DFT results

Formula  Symmetry  System  Method  Theoretical bandgap energy [eV]
molybdenum disulfide  -  two-dimensional crystal  DFT (r2SCAN)  1.66
InScN₂  P3m1, #156  under biaxial strain of +0.75% in the (0001) plane  DFT (PBEsol)  1.39